YRh2Cu3 [P6/mmm, hexagonal] was studied in r²SCAN, where its nearest neighbours (Cu–Cu) equals 2.49 Å, its nearest neighbours (Rh–Cu) equals 2.58 Å and its nearest neighbours (Y–Rh) equals 2.88 Å.
Ba3Ti2VO9 [C2/m] was studied in r²SCAN+U, where its nearest neighbours (V–O) equals 1.85 Å, its nearest neighbours (Ti–O) equals 1.94 Å and its nearest neighbours (Ba–O) equals 2.79 Å.
Zn7O2(AsO6)(AsO4) [Imma, orthorhombic] was studied in r²SCAN, where its nearest neighbours (As–O) equals 1.70 Å and its nearest neighbours (Zn–O) equals 1.93 Å.
Ba2Sr5Ca4 [C2/m, monoclinic] was studied in r²SCAN, where its nearest neighbours (Ca–Ca) equals 3.95 Å, its nearest neighbours (Sr–Ca) equals 4.02 Å and its nearest neighbours (Ba–Ca) equals 4.06 Å.
Within r²SCAN, La5Ag3 [P4/mmm] is found to have a nearest neighbours (La–Ag) of 3.27 Å.
Ni2AlSi [P21] was studied in r²SCAN, where its nearest neighbours (Ni–Si) equals 2.29 Å and its nearest neighbours (Ni–Al) equals 2.41 Å.
Within r²SCAN+rVV10, Rb2SnI2Cl2 [I4/mmm] is found to have a nearest neighbours (Sn–Cl) of 2.74 Å, a nearest neighbours (Sn–I) of 3.14 Å and a nearest neighbours (Rb–Cl) of 3.61 Å.
LaZnAl [Pnma, orthorhombic] was studied in r²SCAN, where its nearest neighbours (Zn–Al) equals 2.64 Å and its nearest neighbours (La–Zn) equals 3.15 Å.